DFT results

* Nb₄Ga₂BC (P3̄1m): optB86b-vdW electronic density of states near the Fermi level (within about 0.4 eV) 0.376 states/eV per atom
* V₂WMoS₈ (vanadium tungsten molybdenum sulfide) (P3m1): optB88-vdW electronic density of states near the Fermi level (within about 0.4 eV) 0.261 states/eV per atom, spin polarization near the Fermi level -26.49 %, highest spin moment of any atom 0.784 μ_B
* intermetallic Co₃Ni₄Al₇ (Pm), Co_Ni⁰ (site 1 of 4), 28-atom cell: HSE06 hybrid DFT (remark: doubtful: the cells may be in different spin or electronic states, so their differences needn't come from the stated change) electronic density of states near the Fermi level (within about 0.4 eV) 0.219 states/eV per atom
* Pt₅S₂Se₆Te₂ (Cm): r2SCAN+D3(BJ)-ATM+SOC electronic density of states near the Fermi level (within about 0.4 eV) 0.238 states/eV per atom
* La₃Te₂S (P3̄m1), Va_S⁰, 24-atom cell: DFT-LDA electronic density of states near the Fermi level (within about 0.4 eV) 0.750 states/eV per atom
* intermetallic YNb₂Pd₉ (I4/mmm), Y_Pd⁰ (site 3 of 4), 24-atom cell: HSEsol electronic density of states near the Fermi level (within about 0.4 eV) 0.362 states/eV per atom
* Sc3Ni8In (P3m1), neutral Ni vacancy (site 1 of 4), 36-atom cell: HSE06 hybrid DFT electronic density of states near the Fermi level (within about 0.4 eV) 0.463 states/eV per atom
* Hf₄Nb₂Al₃C₃ (hafnium niobium aluminum carbide) (C2/c), Va_C⁰ (site 2 of 2), 24-atom cell: OFR2 electronic density of states near the Fermi level (within about 0.4 eV) 0.500 states/eV per atom